DFT results

An ordered monolayer of the carboxylic acid C7H5F9O2 (R-COOH → RCOO* + ½ H2, R = 1H,1H,2H,2H-perfluorohexyl) on clean iridium (111) surface (areal density 2.24 nm⁻², 1-molecule supercell) was studied in BEEF-vdW on rev-vdW-DF2 geometries (remark: not checked against measurements), where its WF of the uncoated surface equals 5.72 eV.
Within HSE06, the (Mg_Si–Naᵢ) defect complex in alpha-quartz SiO₂ in P3₂21, No. 154 (charge 0, spin 1/2, about C1 symmetry, nucleus: O with 1 Si at 1.61 Å, 1 Mg at 1.92 Å and 1 Na at 2.43 Å, 2.34 Å from the atom with the most spin) is found to have a ¹⁷O A-tensor eigenvalue of smallest magnitude of 17.6 MHz, a principal component of A(¹⁷O) with the second-largest magnitude of 18.8 MHz, a ¹⁷O A-tensor eigenvalue of largest magnitude of -190 MHz and a core contribution to the ¹⁷O Fermi contact term of 57.9 MHz.
An O atom (of a hydroxyl; neighbours In at 2.16 Å (which has 6 O), In at 2.20 Å (6 O), In at 2.36 Å (6 O); H at 0.975 Å; 0.98 Å from the defect) at interstitial H (charge +1; as a hydroxyl; nearest metals In at 2.5 Å, Zn at 2.6 Å, In at 2.6 Å, Zn at 2.7 Å and Zn at 2.8 Å) in amorphous multicomponent oxide with In, Ga and Zn cations in a mole ratio of 2:1:3 was studied in r²SCAN (remark: not checked against measurements; a learned potential made the glass; without the cell's charged background, about 0.2 eV higher per unit of positive charge; with the core hole its sign may differ), where its initial-state O 1s core-level shift (CLS) from the mean O binding energy in the defect-free film equals 0.94 eV and its ΔEB(O 1s, initial state) with respect to the same site in the defect-free cell equals 1.42 eV.
Within ωB97M-V//ωB97X-D3(BJ), the gas-phase silylation Sc(N(CH3)2)3 + Si2H6 → Sc(N(CH3)2)2(SiH3) + SiH3N(CH3)2 is found to have an Eckart tunneling coefficient of the highest-lying transition state at 100 °C of 1, an Eckart tunneling coefficient of the highest-lying transition state at 200 °C of 1, an Eckart tunneling coefficient of the highest-lying transition state at 300 °C of 1 and an Eckart tunneling coefficient of the highest-lying transition state at 400 °C of 1.
Within rev-vdW-DF2, a bilayer of GaSe-type GaInS2 (S-Ga-In-S from the bottom) on GaSe-type GaInS2 (S-In-Ga-S from the bottom) sliding from AbbA BccB to AbbA CaaC stacking (sites lettered from the bottom, anions in capitals) (remark: not checked against measurements) is found to have a unit-cell parameter frozen at the single-layer value of 3.734 Å, a change in the electrostatic potential jump, upper minus lower vacuum of 13.1 mV, a switchable 2D sheet polarization (half the size of the change in dipole per area normal to the plane) of 0.058 pC/m, an interlayer shear strength of 330 MPa, a 2D elastic tensor component C11 of one layer of 68.9 N/m and a 2D elastic tensor component C12 of one layer of 17.7 N/m.
water-induced Si–H scission in the Si model cluster SiH(SiH₃)(OH)-H under aqueous conditions (3 additional explicit water molecules, pure water, associative mechanism) was studied in ωB97M-V/C-PCM//B3LYP-D4 (remark: this method missed its lab check; the change with temperature is unreliable), where its log10 of the per-bond transition state theory rate in s⁻¹ at 80 °C in pure H2O equals -4.5 and its log10 of the per-bond transition state theory rate in s⁻¹ at 160 °C in pure H2O equals -2.9.
Within r2SCAN-D4/SMD//B3LYP-D4 with 12 explicit outer waters, the proton dissociation step [Sc(H₃SiO₄)(H₂O)₅]^2+ <=> [Sc(H₃SiO₄)(OH)(H₂O)₄]^+ + H^+ in water (ligand, in any protonation state: silicate) (remark: the same calculation in ωB97M-V/SMD missed its lab check; the method's mean absolute error on like measurements is 2.6 log units) is found to have a pK_a at 25 °C of 0.3.
the gas-phase reaction MoO₂(acac)2 + HI ⟶ MoO(acac)2(OH)I, an addition (acac: acetylacetonate) was studied in transition-state theory with Eckart tunneling on PBE0-D3(BJ)//ωB97X-D3(BJ) (remark: not checked against measurements; may be far slower at low pressure), where its common logarithm of the high-pressure limiting rate coefficient in cm³ molecule⁻¹ s⁻¹ at 100 °C equals -21.0, its common logarithm of the high-pressure limiting rate coefficient in cm³ molecule⁻¹ s⁻¹ at 200 °C equals -19.5, its common logarithm of the high-pressure limiting rate coefficient in cm³ molecule⁻¹ s⁻¹ at 300 °C equals -18.6 and its common logarithm of the high-pressure limiting rate coefficient in cm³ molecule⁻¹ s⁻¹ at 400 °C equals -17.9.
Within r2SCAN+rVV10, a substrate-free ZrO₂ film with a thickness of 6 cation layers, cut parallel to the (100) plane of the polar Pca21 crystal (c is the polar axis, 1×2 cell, bare, 1 La substituting Zr plus 1 interstitial H atom(s) per 51 Å² cell, in the second cation layer) (remark: not checked against measurements; includes a move of the H to the surface) is found to have a mean doping-induced bond-vector change in cation layer 1 from the dopant-side face of 0.39 Å, a mean doping-induced bond-vector change in cation layer 2 from the dopant-side face of 0.32 Å, a mean doping-induced bond-vector change in cation layer 3 from the dopant-side face of 0.11 Å, a mean doping-induced bond-vector change in cation layer 4 from the dopant-side face of 0.03 Å, a mean doping-induced bond-vector change in cation layer 5 from the dopant-side face of 0.01 Å and a mean doping-induced bond-vector change in cation layer 6 from the dopant-side face of 0.01 Å.
Within r²SCAN, a Ga atom (neighbours O at 1.82, 1.87, 1.94 and 1.99 Å; nearest metal Ga at 2.91 Å; 2.08 Å from the defect) at an O vacancy with one H 2.7 Å away (charge 0; as H on metal; the missing O was bonded to 2 In and 2 Ga; the metals nearest to the vacant site are In at 1.9 Å, Ga at 2.1 Å, In at 2.2 Å, Ga at 2.5 Å and Ga at 3.6 Å) in In-Ga-O in the amorphous phase (In:Ga at. ratio 2:1) (remark: a learned potential made the glass; this form is never the stable one in HSE06) is found to have a local s spin magnetization inside the PAW sphere of 0.031 electrons, a p spin population ρp inside the atom's PAW sphere of 0.044 electrons and a l = 2 spin population in the atom's PAW augmentation sphere of 0.011 electrons.
Within TASK, O vacancy with added H near the amorphous SiO₂/amorphous InGaZnO₄ interface (at a depth of 3.1 Å in amorphous InGaZnO₄ from interface 2) (remark: one site in one model; the passivant doesn't stay bonded at the defect; an unsure charge correction; its depth differs with its charge; the same calculation in HSE06 missed its lab check) is found to have a Fermi level above the amorphous InGaZnO₄ VBM at which charge states +3 and +1 have equal formation energy of 1.35 eV.
Within rev-vdW-DF2, CHCHCHCHCCH* dissociation to CHCCHCHCHC* + H* on the TiN(100) surface exposing both N and Ti (remark: this method missed its lab check) is found to have an activation energy (Ea) relative to the adsorbed reactant state of 1.11 eV.